Simulation summary

compound  space group  functional  remark  energy of mixing from GaAsO4 and AlAsO4 in the I41/amd structure [meV/atom]
AlAs<sub>2</sub>GaO<sub>8</sub>  I-4m2, #119  HSE06  doubtful: it includes the strain energy of another functional's geometry  2.769